According to GGA-PBEsol, AgSnBi (F-43m) (remark: doubtful: the k-mesh, or the interpolation on it, may be too coarse) has a density of states N(E) averaged over approximately E_F ± 0.4 eV of 0.468 states/eV per atom. According to DFT-LDA, Fe6C3N2 (R-3m) (at 6 GPa) has a density of states N(E) averaged over approximately E_F ± 0.4 eV of 0.817 states/eV per atom. According to TM, Ni6PdIr2Fe3 (Pmm2) has a density of states N(E) averaged over approximately E_F ± 0.4 eV of 0.903 states/eV per atom, a DOS spin polarization near E_F of -28.68 % and a highest spin moment of any atom of 2.995 μB. According to AM05, PbCoIrO6 (P-31c) has a density of states N(E) averaged over approximately E_F ± 0.4 eV of 0.708 states/eV per atom. At the r²SCAN level, PtPdSe4 (Pca21) shows a density of states N(E) averaged over approximately E_F ± 0.4 eV of 0.611 states/eV per atom. According to vdW-DF-cx, Ni2Au3CuSn6 (P-31c) has a density of states N(E) averaged over approximately E_F ± 0.4 eV of 0.410 states/eV per atom. At the HISS level, Ba2CoPtN (P4/mmm) (at 4 GPa) shows a density of states N(E) averaged over approximately E_F ± 0.4 eV of 0.060 states/eV per atom and a highest spin moment of any atom of 1.735 μB. At the HSE level, Mo5Ge3 (I4/mcm) (+0.75% [100]/[001] shear strain) shows a density of states N(E) averaged over approximately E_F ± 0.4 eV of 0.482 states/eV per atom, a strain energy of 0.257 meV per atom and a τ_shear of 0.741 GPa. At the r2SCAN+rVV10 level, AuCu5Co4Hf6 (Amm2) (ε_[001] = -0.8%, uniaxial) shows a density of states N(E) averaged over approximately E_F ± 0.4 eV of 0.686 states/eV per atom, a strain energy of 0.547 meV per atom and a σ (uniaxial, tension positive) of -1.170 GPa. At the r2SCAN-L level, SnAu2H8 (P-1) (-1.6% uniaxial strain along [100]) (remark: doubtful: the average over energy may be far from the value at the Fermi level itself, and can even change the other way) shows a density of states N(E) averaged over approximately E_F ± 0.4 eV of 0.037 states/eV per atom. According to N12, AuAgPt3 (Cm) (ordered, space group Cm) has a density of states N(E) averaged over approximately E_F ± 0.4 eV of 0.903 states/eV per atom. At the r²SCAN level, Rb2CrCl2Br2 (I4/mmm) (no spin) shows a density of states N(E) averaged over approximately E_F ± 0.4 eV of 0.861 states/eV per atom.